Simulation summary

crystal & case & method & remark & lattice thermal conductivity (LTC) with 1 × 10^17 defects/cm^3 at T = 300 K [W/m·K] & phonon thermal conductivity at 300 K and a defect density of 1 × 10¹⁸ cm⁻³ [W/m·K] & k$_L$ (300 K, defect conc. 1e19 cm⁻³) [W/m·K] & κ$_{ph}$ (T = 300 K, N$_{def}$ = 1 × 10²⁰ cm⁻³) [W/m·K] & phononic thermal conductivity at 300 K with 1 × 10²¹ defects per cubic centimetre [W/m·K] \\
\hline
MgO & Pd incorporated on the Mg sublattice (Pd$_{Mg}$), charge +2, no free-carrier scattering & PBEsol (partly with r2SCAN force constants) + T-matrix and Boltzmann transport & the same calculation in r2SCAN missed its lab check on dopants that give free carriers; the defect's scattering is probably a little low & 54.2 & 54.0 & 51.9 & 39.6 & 17.8 \\